Simulation summary

HSE06 on r²SCAN geometries predicts that an O atom (bonded to 2 In and 1 Zn; 3.26 Å from the defect) at an O vacancy (charge 0; the missing O was bonded to 1 In and 2 Zn; nearest metals Zn at 1.8 Å, In at 1.8 Å, Zn at 1.8 Å, In at 3.4 Å and In at 3.4 Å) in a-InGaZnO (In:Ga:Zn = 1:3:2) (remark: such values missed their lab check; a learned potential made the glass) has a ¹⁷O quadrupole coupling constant (C_Q) of 5.74 MHz. r²SCAN with semicore states predicts that an O atom (bonded to 3 Ga at 1.86 to 1.99 Å) in a-InGaZnO (In:Ga:Zn = 1:4:1) (defect-free, melt-quenched sample 5) (remark: such values missed their lab check; a learned potential made the glass) has a ¹⁷O quadrupole coupling constant (C_Q) of 5.51 MHz. r²SCAN with semicore states gives an O atom (bonded to 1 In, 1 Ga and 2 Zn at 1.87 to 2.27 Å) in a-InGaZnO (In:Ga:Zn = 3:1:1) (defect-free, melt-quenched sample 5) (remark: such values missed their lab check; a learned potential made the glass) a ¹⁷O quadrupole coupling constant (C_Q) of 2.48 MHz. r²SCAN predicts that an O atom (bonded to 3 In and 1 Ga; 2.96 Å from the defect) at an O vacancy (charge 0; the missing O was bonded to 2 In and 2 Ga; nearest metals Ga at 1.6 Å, In at 1.8 Å, In at 2.5 Å, Ga at 2.8 Å and Zn at 2.9 Å) in a-InGaZnO (In:Ga:Zn = 2:3:1) (remark: such values missed their lab check; a learned potential made the glass; the sign means little, as η is near 1) has a ¹⁷O quadrupole coupling constant (C_Q) of -2.96 MHz and a quadrupolar asymmetry parameter η_Q of 0.98. LAK on r²SCAN geometries predicts that an O atom (bonded to 1 In and 3 Zn at 1.90 to 2.19 Å) in a-InGaZnO (In:Ga:Zn = 5:1:3) (defect-free, melt-quenched sample 6) (remark: such values missed their lab check; a learned potential made the glass) has a ¹⁷O quadrupole coupling constant (C_Q) of 0.68 MHz. r²SCAN with semicore states predicts that an O atom (bonded to 3 In and 1 Ga at 1.89 to 2.34 Å) in a-InGaZnO (In:Ga:Zn = 4:1:1) (defect-free, melt-quenched sample 6) (remark: such values missed their lab check; a learned potential made the glass) has a ¹⁷O quadrupole coupling constant (C_Q) of -2.34 MHz. HSE06 on r²SCAN geometries gives an O atom (bonded to 1 In and 3 Ga; 3.97 Å from the defect) at an O vacancy holding two H (charge +2; as one H on metal and a hydroxyl; the missing O was bonded to 2 In and 1 Ga; nearest metals Ga at 1.8 Å, In at 2.3 Å, In at 2.9 Å, In at 3.7 Å and Ga at 3.7 Å) in amorphous In-Ga oxide (In:Ga = 1:1) (remark: such values missed their lab check; a learned potential made the glass) a ¹⁷O quadrupole coupling constant (C_Q) of 2.02 MHz. HSE06 on r²SCAN geometries gives an O atom (bonded to 2 In and 2 Zn; 2.13 Å from the defect) at interstitial H (charge +1; as a hydroxyl; nearest metals Zn at 2.4 Å, In at 2.6 Å, Zn at 2.8 Å, In at 2.9 Å and In at 2.9 Å) in amorphous In-Zn oxide (In:Zn = 2:1) (remark: such values missed their lab check; a learned potential made the glass) a ¹⁷O quadrupole coupling constant (C_Q) of 3.84 MHz.